AgLu2AsSe2 (I-4m2, no. 119) was studied in HSE06, where its heat of formation equals -1.20 eV/atom.
BeAg2IBr3 (Cm, no. 8) was studied in PBEsol, where its heat of formation equals -0.67 eV/atom.
Within r²SCAN, Hf4AlN2Te (P-6m2, no. 187) is found to have a heat of formation of -1.07 eV/atom.
Within BEEF-vdW, lanthanum orthovanadate (I41/a, no. 88) (initial space group I41/a) is found to have a heat of formation of -3.09 eV/atom.
In experiments on AuZn (Pm-3m), the formation enthalpy is -46.1 kJ/mol (298 K). Within MS2, AuZn (I41/amd, no. 141) (remark: doubtful: it includes the strain energy of another functional's geometry) is found to have a heat of formation of -0.23 eV/atom.
Within LDA, WGe2 (I4/mmm) is found to have a heat of formation of -0.04 eV/atom.
Within vdW-DF-cx, In3AlAs2P2 (P3m1, no. 156) (remark: doubtful: it includes the strain energy of another functional's geometry) is found to have a heat of formation of -0.22 eV/atom.
Within optB88-vdW, Nb4AlC2P (P-6m2, no. 187) is found to have a heat of formation of -0.72 eV/atom.